{"compound": "Pt4AgTiCu4", "space_group": "Pmmm, #47", "system": "at 5 GPa", "method": "LDA", "calculated band gap [eV]": 0.0}
{"compound": "Sc2PN", "space_group": "R-3m, #166", "method": "HSE06", "calculated band gap [eV]": 0.0}